* O2 on Ru(0001) with 4.9 preadsorbed C2H5 per nm², 1.02 nm² cell: rev-vdW-DF2 (remark: an adsorbed state may be short-lived; the layer has a lower arrangement that the search missed; the search may have missed a lower arrangement of the layer) net QTAIM charge on the adsorbate -0.89 e, change in surface work function after adsorption 0.41 eV, highest harmonic vibrational frequency of the adsorbate 912 cm^-1
* Rh(C2H4)2(acac)* on Rh(211) with 7.9 pre-adsorbed O* per nm², 1.78 nm² cell, acac: acetylacetonate: rev-vdW-DF2 (remark: the surface itself rearranges) net QTAIM charge on the adsorbate 0.51 e, change in surface work function after adsorption -0.95 eV, highest harmonic vibrational frequency of the adsorbate 3130 cm^-1
* SiCl3 adsorbate on Si-terminated Mo3Si(110) bearing 11.8 O atoms nm⁻², 1.35 nm² cell: rev-vdW-DF2 (remark: the surface itself rearranges; the layer has a lower arrangement that the search missed) net QTAIM charge on the adsorbate 0.03 e, change in surface work function after adsorption 0.11 eV, highest harmonic vibrational frequency of the adsorbate 561 cm^-1
* AlH2(N(CH3)3) adsorption on Al-terminated NiAl(100): rev-vdW-DF2 net QTAIM charge on the adsorbate -0.72 e, ΔΦ upon adsorption (1 adsorbate per 1.0 nm²) -1.57 eV, highest harmonic vibrational frequency of the adsorbate 3043 cm^-1
* SiH3SiH2SiH2 adsorbed on Si-terminated CoSi2(111) with 4.0 Cp groups per nm² adsorbed beforehand, 1.49 nm² cell: rev-vdW-DF2 (remark: the layer has a lower arrangement that the search missed) net QTAIM charge on the adsorbate -0.08 e, change in surface work function after adsorption 0.15 eV, highest harmonic vibrational frequency of the adsorbate 2152 cm^-1
* SiH(CH3)3 adsorbed on Mo(110) precovered with 2.9 (CH3)3CN per nm², 1.75 nm² cell: rev-vdW-DF2 net QTAIM charge on the adsorbate -0.02 e, change in surface work function after adsorption 0.02 eV, highest harmonic vibrational frequency of the adsorbate 3016 cm^-1
* HCHO/monoclinic ZrO2(-111) adsorption system, bare surface, coverage 0.75 per nm², intact: r2SCAN+rVV10 (remark: a bond of the surface opens) net atoms-in-molecules (Bader) charge on the adsorbate -0.10 e, ΔE_vac on adsorption -0.03 eV
* SiH2I2 adsorbed on hydroxylated wurtzite ZnO(0001), with 5.6 bridging OH per nm², coverage 0.92 per nm², intact: r2SCAN+rVV10 (remark: the slab has an unscreened polarization field; at best metastable, as a reacted form is lower in r2SCAN+rVV10; a bond of the surface opens) net atoms-in-molecules (Bader) charge on the adsorbate 0.13 e, ΔE_vac on adsorption 2.18 eV
* tetrakis(dimethylamino)tin(IV) adsorbed on clean nickel(111), coverage 1.20 per nm², intact: r2SCAN+rVV10 net atoms-in-molecules (Bader) charge on the adsorbate -0.36 e, Φ(with adsorbate) − Φ(without adsorbate) -0.98 eV, absolute Hirshfeld spin moment of the adsorbate 0.11 Bohr magnetons